According to r²SCAN+rVV10, K2Ba2O3 (R-3m) has a volume per atom of 20.9 A^3/atom. At the DFT (r2SCAN) level, Ti2CrTc3 (Cmmm) shows a B0 of 227 GPa. According to r²SCAN+U, Ca7Mn8Si17O48 (P1) has a formation energy per atom of -2.94 eV atom⁻¹. At the DFT (r2SCAN) level, the (100) surface of Rb2MgSnO4 (I-4) shows an E_vac − E_VBM of 4.16 eV. According to hybrid DFT (HSE06), Sn3Nb4O16 (C2) has a magnetization M of 0.00 μB/atom. At the r²SCAN+U level, Sc2V3O6 (Pnma) shows a formation energy per atom of -2.88 eV atom⁻¹. At the hybrid DFT (HSE06) level, NiAl6TiO12 (R3) shows a calculated Eg of 4.27 eV. According to HSE06+D3, Na2SeS4 (P2_1/c) has a calculated Eg of 2.16 eV. According to hybrid DFT (HSE06), InGa2S4 (P1) has a calculated Eg (direct) of 3.32 eV and a bandgap calculated with spin–orbit coupling (SOC) of 2.97 eV. According to r²SCAN+rVV10, RbTaMoSeS3 (Pmm2) has a B0 of 55 GPa. According to DFT (r2SCAN), Ta4Sb (P4/nmm) has a formation energy per atom of -0.06 eV atom⁻¹. At the DFT (r2SCAN) level, interstitial H in LiScTe2 (R-3m) shows an interstitial hydrogen binding energy of -1.54 eV, a volume change on inserting one H atom of 0.2 Å^3 and a M_tot(host cell + one H atom) − M_tot(host cell) of 0.00 μ_B. According to r²SCAN+rVV10, K2Sr8Te9(0001) (R-3m) has an ionization energy (IE) calculated with a semilocal XC functional of 1.46 eV and an electron affinity at the semilocal level of -0.65 eV. At the DFT (r2SCAN) level, CoRuP2 (P6_3/mmc) shows a rigidity modulus of 92 GPa and an elastic modulus (E) of 241 GPa. At the DFT (r2SCAN) level, YCo2Al (Pmma) shows a rigidity modulus of 50 GPa and an elastic modulus (E) of 128 GPa. At the DFT (r2SCAN) level, TaW5Si2 (Pmma) shows a volume per atom of 15.2 A^3/atom. According to DFT (r2SCAN), ScMg2Ir2(001) (I4/mmm) has an adsorption energy of CO calculated with the r²SCAN functional of -0.77 eV. According to hybrid DFT (HSE06), Zn2PH2F3 (Pmmn) has a calculated Eg (direct) of 4.60 eV, a D_calc of 3.03 g/cm3 and a signed distance to the hull of all other phases (positive above) of 28 meV atom⁻¹. At the r²SCAN+rVV10 level, ordered MoSe0.5S1.5 (P6_3/mmc) shows a volume per atom of 18.7 A^3/atom. At the r²SCAN+U level, AlTi15O32 (Cmmm) shows a formation energy per atom of -3.24 eV atom⁻¹. According to DFT (r2SCAN), NdCu3Ru4O12 (Im-3) has a rigidity modulus of 91 GPa and an elastic modulus (E) of 243 GPa. At the DFT (r2SCAN) level, Hf19C11P5S4 (P3m1) shows a D_calc of 10.76 g/cm3, a signed distance to the hull of all other phases (positive above) of 52 meV atom⁻¹, an atomisation energy per atom of 7.25 eV atom⁻¹ and a density of states at the Fermi energy of 0.38 per eV per atom. At the hybrid DFT (HSE06) level, YGeTe3 (R-3) shows a calculated Eg (direct) of 1.76 eV and a bandgap calculated with spin–orbit coupling (SOC) of 1.19 eV. According to DFT (r2SCAN), HfMoB2C (P-6m2) has a volume per atom of 10.1 A^3/atom. At the DFT (r2SCAN) level, LuCoGeO5 (Pbam) shows a formation energy per atom of -2.35 eV atom⁻¹. At the DFT (r2SCAN) level, Ta5WCrC5 (Cmmm) shows a calculated Eg of 0.00 eV. At the DFT (r2SCAN) level, the (20-1) surface of Y4GaO6(AsO4) (Cc) shows a surface energy per unit area of 1.13 J/m2. According to DFT (r2SCAN), KZr18C9Br18 (P-3m1) has a B0 of 27 GPa. At the HSE06+D3 level, Hg2CdGa2Sn6I14Br2Cl8 (P-1) shows a calculated Eg of 2.52 eV. According to DFT (r2SCAN), HfGe2O6 (P4_2/mnm) has a D_calc of 7.43 g/cm3, a signed distance to the hull of all other phases (positive above) of 100 meV atom⁻¹ and an atomisation energy per atom of 5.84 eV atom⁻¹. According to DFT (r2SCAN), NpHfC2 (R-3m) has a formation energy per atom of -0.64 eV atom⁻¹. According to DFT (r2SCAN), a neutral V(O) center in Na5ErMo4O16 (I4_1/a) (remark: 4f moments left out) has a change in total cell magnetization due to one vacancy of 0.00 μ_B.